[r²SCAN] Pt4Ni3Sn (I4/mmm), (100) face, 3.9 Å film (remark: doubtful): work function = 4.94 eV
[SevenNet-0 (machine-learned potential)] L21 MnFe2Si, Pt at the Fe position (Pt(Fe)), 1 in 16: substitution energy = 0.29 eV